PBEsol0 gives Rb3BAs2 in C2/c a computed E<sub>g</sub> (direct) of 3.041 eV. TASK gives Ca<sub>2</sub>SCl<sub>2</sub> in P-3m1, No. 164 (remark: doubtful) a direction-averaged hole mass m<sub>h</sub> (harmonic mean) of 1.209 m0. BEEF-vdW predicts that HgAlPSe in R3m, No. 160 has a direction-averaged hole mass m<sub>h</sub> (harmonic mean) of 0.150 m0. SevenNet-0 (machine-learned potential) gives AgLaZnIn2 in I4mm a C44 of 14.83 GPa, a Poisson's ratio ν<sub>H</sub> in the Hill approximation of 0.391, a polycrystalline longitudinal sound velocity of 3.203 km/s, a transverse elastic wave velocity in the polycrystal of 1.357 km/s and a θ<sub>D</sub> from elastic constants of 158.1 K. HSE06 predicts that RbKS in P4/nmm, No. 129 has a V/N of 34.1 Å3/atom. sX-LDA predicts that PdCuSc<sub>2</sub> in Fm-3m, No. 225 has an electronic density of states near the Fermi level (within about 0.2 eV) of 0.646 states/eV per atom and a mean Fermi velocity ⟨v<sub>F</sub>⟩ of 5.628 10⁵ m/s. HISS predicts that Pt3Ag5 in R-3m has a computed band gap E<sub>g</sub> of 0.00 eV. PBEsol gives NbNi2Si2 in I4/mmm an electronic density of states near the Fermi level (within about 0.2 eV) of 0.592 states/eV per atom, a polycrystalline shear modulus in the Voigt-Reuss-Hill approximation of 87.83 GPa, an E<sub>VRH</sub> of 231.1 GPa, a C11 of 285.6 GPa, a C12 of 164.3 GPa and a C13 of 163.2 GPa. PBEsol predicts that cesium zinc phosphide (CsZn4P3) in P4/mmm (ε_[001] = -1.2%, uniaxial) has a lowest ω<sub>opt</sub>(Γ) (< 0 if imaginary) of 50.48 cm-1. r²SCAN gives B2 ruthenium aluminide in Pm-3m, No. 221 (+1.5% biaxial strain parallel to (110), zero out-of-plane strain) an electronic density of states near the Fermi level (within about 0.2 eV) of 0.794 states/eV per atom, a mean Fermi velocity ⟨v<sub>F</sub>⟩ of 5.603 10⁵ m/s, an energy relative to the unstrained structure of 9.467 meV/atom and an average in-plane stress (tensile positive) of 7.271 GPa. HSE06 gives Cu3PS4 in P-43m a computed E<sub>g</sub> (direct) of 1.503 eV, a polycrystalline shear modulus in the Voigt-Reuss-Hill approximation of 31.72 GPa, an E<sub>VRH</sub> of 83.61 GPa, a C11 of 104.9 GPa, a C12 of 62.37 GPa and a C44 of 41.46 GPa. HSE06 predicts that LaYSeS in Cm, No. 8 has a V/N of 24.4 Å3/atom.